DFT results

product complex of the gas-phase reaction Mo(N(CH3)2)4 + SiH3OH → Mo(N(CH3)2)3(OSiH3) + HN(CH3)2, singlet; second reactant: a molecular model of a lone silanol, in its smallest model; surface modeled: silica
functional: ωB97X-D3(BJ)
Mo-N distance (bond that the reaction breaks): 2.46 Å
Mo-N Mayer bond order (bond that the reaction breaks): 0.25
H-O distance (bond that the reaction breaks): 2.66 Å
H-O Mayer bond order (bond that the reaction breaks): 0.00
Mo-O distance (bond that the reaction forms): 1.94 Å
Mo-O Mayer bond order (bond that the reaction forms): 0.69

gaseous Mo(NtBu)2Me2
functional: PBE0-D3(BJ)
Mo-N distance (centre to ligand): 1.726 Å
Mo-C distance (centre to ligand): 2.122 Å
intrinsic atomic orbital charge on the central Mo: 1.32 e
Bader charge on the central Mo: 2.10 e

gaseous Mo(NtBu)Br⁻, triplet, anion of: bromo(tert-butylimido)molybdenum
functional: ωB97X-D3(BJ)
Mo-N distance: 1.728 Å
Mo-Br distance: 2.539 Å
Br-Mo-N angle: 175 degrees

gaseous Mo(NMe2)4
functional: PBE0-D3(BJ)
Mo-N distance (centre to ligand): 1.934 Å
intrinsic atomic orbital charge on the central Mo: 1.11 e
Bader charge on the central Mo: 1.90 e

gaseous Mo(NtBu), name: (tert-butylimido)molybdenum
functional: ωB97X-D3(BJ)
remark: a ground state's spin is unsure
Mo-N distance: 1.665 Å

gaseous Mo(NMe2)3⁻, triplet, anion of: tris(dimethylamido)molybdenum
functional: ωB97X-D3(BJ)
Mo-N distance (center to ligand): 1.997 Å
N-Mo-N angle: 120 degrees

the gas-phase reaction Mo(N(CH3)2)4 + cyclo[CH2SiH2CH2SiH2] → Mo(CH2SiH2CH2SiH2N(CH3)2)(N(CH3)2)3, second reactant: a molecular model of a carbosilane ring of two Si; surface modeled: a low-k organosilicate
functional: ωB97X-D3(BJ)
Mo-N distance (reacting bond in the first reactant): 1.93 Å
Mo-N Mayer bond order (reacting bond in the first reactant): 0.96
Hirshfeld charge on the Mo in the first reactant: 0.64 e
Si-C distance (reacting bond in the second reactant): 1.89 Å
Si-C Mayer bond order (reacting bond in the second reactant): 1.03
Hirshfeld charge on the Si at the reaction site in the second reactant: 0.34 e

product complex of the gas-phase protolysis Mo(N(CH3)2)4 + CH3OH → Mo(N(CH3)2)3(CH3O) + HN(CH3)2, 2S+1 = 1
functional: ωB97X-D3(BJ)
Mo-N distance (bond that the reaction breaks): 2.51 Å
Mo-N Mayer bond order (bond that the reaction breaks): 0.23
H-O distance (bond that the reaction breaks): 2.13 Å
H-O Mayer bond order (bond that the reaction breaks): 0.00
Mo-O distance (bond that the reaction forms): 1.96 Å
Mo-O Mayer bond order (bond that the reaction forms): 0.80

transition state of the gas-phase reaction Mo(N(CH3)2)4 + SiH3OH → Mo(N(CH3)2)3(OSiH3) + HN(CH3)2, singlet path; second reactant: a molecular model of a lone silanol, in its smallest model; surface modeled: silica
functional: ωB97X-D3(BJ)
Mo-N distance (breaking bond): 2.06 Å
Mo-N Mayer bond order (breaking bond): 0.74
H-O distance (breaking bond): 1.10 Å
H-O Mayer bond order (breaking bond): 0.63
Mo-O distance (forming bond): 2.47 Å
Mo-O Mayer bond order (forming bond): 0.27

gas-phase reaction MoCl5 + Si(NH2)4 → Mo(NH2)Cl4 + SiCl(NH2)3, second reactant: a molecular model of an amino group; surface modeled: silicon nitride
functional: ωB97X-D3(BJ)
Mo-N distance (new bond in the first product): 1.86 Å
Mo-N Mayer bond order (new bond in the first product): 1.41
Hirshfeld charge on the Mo in the first product: 0.70 e
Si-Cl distance (new bond in the second product): 2.07 Å
Si-Cl Mayer bond order (new bond in the second product): 1.10
Hirshfeld charge on the Si in the second product: 0.44 e

MoCl₅ + HN(CH₃)₂ → Mo(N(CH₃)₂)Cl₄ + HCl (protonolysis, gas phase)
functional: ωB97X-D3(BJ)
Mo-N distance (new bond in the first product): 1.84 Å
Mo-N Mayer bond order (new bond in the first product): 1.39
Hirshfeld charge on the Mo in the first product: 0.70 e
H-Cl distance (new bond in the second product): 1.28 Å
H-Cl Mayer bond order (new bond in the second product): 0.99

gaseous Mo(N2)⁻, sextet, anion of: (dinitrogen)molybdenum
functional: ωB97X-D3(BJ)
Mo-N distance (center to ligand): 4.873 Å

the gas-phase reaction MoOF4 + Si(NH2)4 → MoO(NH2)F3 + SiF(NH2)3, second reactant: a molecular model of an amino group; surface modeled: silicon nitride
functional: ωB97X-D3(BJ)
Mo-N distance (new bond in the first product): 1.90 Å
Mo-N Mayer bond order (new bond in the first product): 1.27
Hirshfeld charge on the Mo in the first product: 1.06 e
Si-F distance (new bond in the second product): 1.61 Å
Si-F Mayer bond order (new bond in the second product): 1.09
Hirshfeld charge on the Si in the second product: 0.50 e

gaseous Mo(NtBu)Cl⁺, triplet, cation of: (tert-butylimido)chloromolybdenum
functional: ωB97X-D3(BJ)
Mo-N distance: 1.656 Å
Mo-Cl distance: 2.217 Å
Cl-Mo-N angle: 108 degrees

the gas-phase ligand exchange Mo(N(CH3)2)4 + Al(CH3)2Cl → Mo(N(CH3)2)3Cl + Al(N(CH3)2)(CH3)2
functional: ωB97X-D3(BJ)
Mo-N distance (reacting bond in the first reactant): 1.93 Å
Mo-N Mayer bond order (reacting bond in the first reactant): 0.96
Hirshfeld charge on the Mo in the first reactant: 0.64 e
Al-Cl distance (reacting bond in the second reactant): 2.11 Å
Al-Cl Mayer bond order (reacting bond in the second reactant): 1.14
Hirshfeld charge on the Al in the second reactant: 0.58 e

gaseous Mo(N(CH3)2)4
functional: PBE0-D3(BJ)
Mo-N distance (centre to ligand): 1.933 Å
intrinsic atomic orbital charge on the central Mo: 1.11 e
Bader charge on the central Mo: 1.90 e

metathesis reaction MoCl₅(g) + SiH₃N(CH₃)₂(g) → Mo(N(CH₃)₂)Cl₄(g) + SiH₃Cl(g)
functional: ωB97X-D3(BJ)
Mo-N distance (new bond in the first product): 1.84 Å
Mo-N Mayer bond order (new bond in the first product): 1.39
Hirshfeld charge on the Mo in the first product: 0.70 e
Si-Cl distance (new bond in the second product): 2.05 Å
Si-Cl Mayer bond order (new bond in the second product): 1.13
Hirshfeld charge on the Si in the second product: 0.34 e

MoF₆ + (CH₃)₂NNH₂ → Mo(CH₃N(CH₃)NH)F₅ + HF (protonolysis, gas phase)
functional: ωB97X-D3(BJ)
Mo-N distance (new bond in the first product): 2.01 Å
Mo-N Mayer bond order (new bond in the first product): 1.58
Hirshfeld charge on the Mo in the first product: 0.97 e
H-F distance (new bond in the second product): 0.93 Å
H-F Mayer bond order (new bond in the second product): 0.97

transition state of the gas-phase silylation Mo((CH3)3CN)2(N(CH3)2)2 + SiH4 → Mo((CH3)3CN)2(N(CH3)2)(SiH3) + HN(CH3)2, on the S = 0 spin surface
functional: ωB97X-D3(BJ)
Mo-N distance (breaking bond): 2.11 Å
Mo-N Mayer bond order (breaking bond): 0.60
H-Si distance (breaking bond): 2.08 Å
H-Si Mayer bond order (breaking bond): 0.54
Mo-Si distance (forming bond): 3.82 Å
Mo-Si Mayer bond order (forming bond): 0.18

gas-phase silylation Mo((CH3)3CN)2(N(CH3)2)2 + SiH4 → Mo((CH3)3CN)2(N(CH3)2)(SiH3) + HN(CH3)2
functional: ωB97X-D3(BJ)
Mo-N distance (reacting bond in the first reactant): 1.96 Å
Mo-N Mayer bond order (reacting bond in the first reactant): 0.81
Hirshfeld charge on the Mo in the first reactant: 0.76 e
H-Si distance (reacting bond in the second reactant): 1.48 Å
H-Si Mayer bond order (reacting bond in the second reactant): 0.96

gaseous Mo(NMe2)⁻, quintet, anion of: (dimethylamido)molybdenum
functional: ωB97X-D3(BJ)
Mo-N distance: 2.018 Å

gaseous Mo(NtBu)F2⁺, doublet, cation of: (tert-butylimido)difluoromolybdenum
functional: ωB97X-D3(BJ)
Mo-N distance: 1.654 Å
Mo-F distance (center to ligand): 1.814 Å
F-Mo-F angle: 126 degrees
F-Mo-N angle: 107 degrees

gaseous Mo(NtBu)2H2⁻, doublet, anion of: bis(tert-butylimido)dihydridomolybdenum
functional: ωB97X-D3(BJ)
Mo-N distance (center to ligand): 1.767 Å
Mo-H distance (center to ligand): 1.748 Å
H-Mo-H angle: 92 degrees
H-Mo-N angle: 109 degrees
N-Mo-N angle: 124 degrees